Task: estimate the r²SCAN result for H diffusion along the Σ11 (332)[1-10] symmetric tilt grain boundary in bcc Mo (remark: this method missed its lab check).
Answer: ΔE_sub of H relative to the most stable H state there 1.64 eV and energy of interstitial H above the most favourable H configuration there 0.00 eV